DFT results

bare (111)-oriented aluminum surface, Cl atom (in Cl3Si; bonded to Si, and to Al of the surface) of reacted SiCl4 (split into Cl3Si (on Al) and Cl (on Al)), surface concentration Γ = 0.91 nm⁻²; PBEsol ΔSCF on r2SCAN+rVV10 geometries (remark: not checked against measurements; other products may be lower); Cl 2p3/2 core-electron binding energy shift (ΔCEBE) relative to Cl bound to Si in an isolated SiCl4 molecule once the adsorbate-free substrate's work function is added: -3.19 eV
amorphous SiO2 with 4.1 OH per nm², bis(2,4-dimethylpentadienyl)ruthenium adsorbed on a full inhibitor layer of acetic acid (bound by AcOH + OH* → C2H3O2* + H2O; 3.4 per nm²), 1.45 nm² cell; transition-state theory on rev-vdW-DF2//r2SCAN+rVV10 (remark: not checked against measurements; one patch of a glass that a learned potential made; the slab has a lower form; with estimated vibrations); common logarithm of k_des in s⁻¹ for the molecularly adsorbed species leaving intact at 150 °C: 12.2
the aqueous cleavage of the Si-N bond of Si(NH2)2(OH)-NHSiH3 (a cluster model of silicon nitride) by acetic acid, 3 further explicit waters, etchant at 1 mol/L, associative path; LC-ωPBE-D3(BJ)/SMD//B3LYP-D4 (remark: this method missed its lab check; probably overstates the barrier, as another protonated group would leave first; ωB97M-V's Si-N barriers are far below those from measured etch rates); Gibbs energy of activation at 25 °C taken as the largest increase from the reactants or any preceding minimum: 55.5 kJ mol⁻¹; log10 of the Eyring rate constant per bond (s⁻¹) at 25 °C and 1 M etchant: 3.1
Si, complex of a substitutional C dopant and the C interstitial, charge 0, spin 1, about D2d symmetry, nucleus: Si with 4 Si at 2.34 to 2.36 Å, 3.95 Å from the atom with the most spin, mean of 4 alike; DD-PBE0 on HSE06 geometries (remark: the isotropic part lacks core polarization); Si-29 contact hyperfine constant: 0.91 MHz; anisotropic HF interaction constant b for ²⁹Si (defined by A∥ = a + 2b): -0.15 MHz
Ru (0001), bare, reaction [C5H6O2]H* + Ru(dmpd)2 → [C5H6O2]Ru(dmpd)* + Hdmpd (Ru(dmpd)2 = bis(2,4-dimethylpentadienyl)ruthenium) at a full inhibitor layer of acetylacetone (enol) (bound by Hacac → C5H7O2* + ½ H2; 2.5 per nm²), in-plane cell area 1.57 nm², pressure of the gas 10 Pa; transition-state theory on rev-vdW-DF2//r2SCAN+rVV10 (remark: not checked against measurements; with estimated vibrations); log10[k(250 °C)/s⁻¹] for the adsorbed precursor state reacting: -5.2
HBr(ads) → Br(ads) + H(ads) on Mo(110) at 8.0 nm⁻² N precoverage, 1.12 nm² of surface per periodic cell; RPBE//rev-vdW-DF2 (remark: the layer rearranges into a higher form than its reference, and a lower one may exist; the barrier may be far too high, as the top wasn't joined to the reactant; no saddle, as the path falls straight to the products; the reactant is unbound in this method, so this means little); E_a along the proposed path (from the adsorbed reactant): 0.66 eV
bare Ge(111), with adatoms and rest atoms (2×2), surface Ge atom (bonded to 4 Ge; level with the surface's top heavy atom; one of 3 alike); r2SCAN on r2SCAN+rVV10 geometries (remark: the real surface's full reconstruction is left out); ground-state partial charge on Ge from Bader analysis: 0.14 e; net Bader charge of the core-ionized germanium atom, core-hole charge included: -0.09 e
second transition state of Si-O bond breaking during aqueous etching of SiO2 with H3PO4 (modeled by the Si(OSiH3)2Cl-OSiH3 cluster), 3 further explicit waters, etchant at 1 mol/L, associative path; at this point: Si-O breaks and H transfer; B3LYP-D4/C-PCM; Si-O bond distance (bond to the leaving group): 1.864 Å; imaginary frequency magnitude: 629 cm-1
reaction H2O + SiCl2(OH)2 → HCl + SiCl(OH)3 in aqueous solution, pure water as a continuum only, non-dissociated solutes at 1 mol/L; DLPNO-CCSD(T)/CBS//B3LYP-D4 plus ωB97M-V/SMD solvation (remark: checked against only a few measurements); ΔG_rxn at 25 °C: -17.0 kJ mol⁻¹
formation of Mo(NH2)2Cl4 from MoCl4 and N2H4 by gas-phase oxidative addition; PBE0-D3(BJ)//ωB97X-D3(BJ) (remark: the same calculation in ωB97M-V missed its lab check on activation energies; DFT didn't confirm the whole path; spin-contaminated); H(TS) − ΣH(isolated starting reactants) at 298 K for step 1 of 2 on the singlet path: -35.3 kJ mol⁻¹
HfZrO4 (Pc), La on Zr's site, polar orthorhombic phase, Hf and Zr in alternate (001) planes, charge +2, spin 3/2, about C1 symmetry, nucleus: Zr with 7 O at 2.01 to 2.26 Å, 2.2 Å from the atom with the most spin; HSE06 (remark: a lower, rearranged state exists; the ground state is unsure; the defect's images may have set the spin's place; the isotropic part is numerically unsure by about 3 MHz; the isotropic part lacks core polarization); A(⁹¹Zr) principal value (smallest in magnitude): 5.88 MHz; ⁹¹Zr principal hyperfine coupling constant of intermediate magnitude: 6.29 MHz; ⁹¹Zr principal hyperfine coupling constant of largest magnitude: 6.88 MHz
the reaction TaNI2* + H* → TaNI* + HI* on N-terminated ε-TaN(10-11); harmonic transition-state theory on optB88-vdW//rev-vdW-DF2 (remark: the same calculation in rev-vdW-DF2 missed its lab check on barriers; only an estimate, as no saddle converged); base-10 logarithm of the per-site forward rate constant in s⁻¹ at 200 °C and unit coverages: -14.4; base-10 logarithm of the per-site forward rate constant in s⁻¹ at 300 °C and unit coverages: -9.7; base-10 logarithm of the per-site forward rate constant in s⁻¹ at 400 °C and unit coverages: -6.4; log10 of the reverse rate coefficient in s⁻¹ per surface site at 300 °C, for unit coverages of the reacting species: 11.3